Relaxed structures from a DFT study of the gas-phase protolysis TaH3Cp2 + HCl → TaH3CpCl + CpH

They can include metastable forms and fragments. Learned potentials proposed many of the starting structures.

The reactants' complex (10 C, 1 Cl, 14 H and 1 Ta atoms, singlet), relaxed in ωB97X-D3(BJ):
26
pbc="F F F"
Ta 0.309 0.285 -0.215
C -1.044 2.263 -0.165
H -1.104 2.94 -1.014
C -1.886 1.15 0.082
H -2.704 0.816 -0.554
C -1.493 0.56 1.323
H -1.945 -0.307 1.801
C -0.416 1.32 1.842
H 0.094 1.138 2.785
C -0.113 2.352 0.911
H 0.675 3.095 1.015
C 0.398 -0.91 -2.292
H 0.408 -0.394 -3.249
C -0.751 -1.345 -1.585
H -1.783 -1.212 -1.903
C -0.317 -2.009 -0.396
H -0.953 -2.467 0.36
C 1.099 -1.99 -0.38
H 1.733 -2.432 0.385
C 1.545 -1.283 -1.531
H 2.581 -1.084 -1.797
H 1.886 1.071 -0.311
H 1.459 -0.063 1.089
H 0.63 1.337 -1.565
Cl 0.671 -1.824 3.172
H 1.022 -1.006 2.194
